DFT results

Calculations on the reaction Ru(cymene)(tmm)(g) + 7 N2H4(g) → Ru(s) + 14 HCN(g) + 17 H2(g) (cymene: p-cymene, tmm: trimethylenemethane) with CCSD(T) with measured sublimation enthalpies yield a reaction enthalpy at 298 K of 10.38 eV.
With ωB97M-V with measured sublimation enthalpies, we obtain for the reaction Ir(acac)3(g) + 24 N2O(g) → Ir(s) + 15 CO2(g) + 21/2 H2(g) + 24 N2(g) (acac: acetylacetonate) (remark: this method missed its lab check) a reaction enthalpy at 298 K of -70.75 eV.
With ωB97M(2) with measured sublimation enthalpies, we obtain for the reaction RhCl(CO)2(g) + Al(CH3)3(g) → Rh(s) + Al(CH3)2Cl(g) + 2 CO(g) + CH3(g) (remark: the same calculation in ωB97M-V missed its lab check) a reaction enthalpy at 298 K of 0.26 eV.
With ωB97M-V with measured sublimation enthalpies and rev-vdW-DF2's formation energy of the solid, we obtain for the reaction Co(iPr-amd)2(g) + Al(CH3CH(CH2)CH3)3(g) → CoAl(s) + 3 CH3C(CH2)CH3(g) + 10/3 CH3CCH(g) + 2 CH3CN(g) + 2 HCN(g) + 47/6 H2(g) (iPr-amd: N,N'-diisopropylacetamidinate) (remark: this method missed its lab check) a reaction enthalpy at 298 K of 13.44 eV.
Calculations on the reaction 2 Ni(Me-amd)2(g) + SiH4(g) → Ni2Si(s) + 2 HMe-amd(g) + 2 CH3NCCH2(g) + 2 CH2NH(g) + 2 H2(g) (HMe-amd: N,N'-dimethylacetamidine, Me-amd: N,N'-dimethylacetamidinate) with CCSD(T) with measured sublimation enthalpies and rev-vdW-DF2's formation energy of the solid yield a reaction enthalpy at 298 K of 1.76 eV.
With CCSD(T) with measured sublimation enthalpies and rev-vdW-DF2's formation energy of the solid, we obtain for the reaction TiCl4(g) + 14/3 Al(CH3)2Cl(g) + 7/2 H2(g) → TiAl(s) + 7/3 Al(CH3)Cl2(g) + 4/3 AlCl3(g) + 7 CH4(g) a reaction enthalpy at 298 K of -4.49 eV.
Calculations on the reaction Mo((CH3)3CN)2Cl2(g) + chd(g) → Mo(s) + C6H6(g) + 2 CH3C(CH3)NH(g) + C2H4(g) + 2 HCl(g) (chd: 1,3-cyclohexadiene) with ωB97M-V with measured sublimation enthalpies (remark: this method missed its lab check) yield a reaction enthalpy at 298 K of 1.25 eV.
With ωB97M(2) with measured sublimation enthalpies and rev-vdW-DF2's formation energy of the solid, we obtain for the reaction Co(CH2CHCH2)(CO)3(g) + 2 SiH3N(CH3)2(g) → CoSi2(s) + CH3CHCH2(g) + 2 HN(CH3)2(g) + 3 CO(g) + 3/2 H2(g) (remark: the same calculation in ωB97M-V missed its lab check) a reaction enthalpy at 298 K of 2.23 eV.